We ran PBEsol on hafnium diffusion along the CSL heterointerface of Rh(111) and Al-terminated α-phase Al2O3(0001) (3:1 coincidence cell, rotation angle 30°, Al2O3 strained by -2.2% and -2.2%) (remark: the same calculation in r2SCAN missed its lab check; an idealized interface; the cell's two interfaces act on each other across the thin layer) and found that its substitutional hafnium energy relative to the most stable hafnium state there is 0.00 eV and its energy of the Hf–vacancy complex on Rh sites above the most stable Hf configuration there is 0.71 eV. We ran RPBE on grain boundary diffusion of Hf along the Σ5 (210)[001] symmetric tilt grain boundary in fcc Rh (remark: the same calculation in r2SCAN missed its lab check) and found that its substitutional hafnium energy relative to the most stable hafnium state there is 0.00 eV, its energy of the Hf–vacancy complex on Rh sites above the most stable Hf configuration there is 0.32 eV and its ΔE of the Hf interstitial or interstitialcy vs. the most stable Hf configuration there is 0.91 eV.